First-principles data

| crystal | space group | case | method | remark | total magnetization of the cell [μ_B] | highest spin moment of any atom [μ_B] |
|---|---|---|---|---|---|---|
| thortveitite-type In2Ge2O7 | C2/m | Co substituting for In, 1 in 6 | PBEsol | doubtful: the run may have ended in a false, metastable or unconverged electronic or spin state | 4 | 2.896 |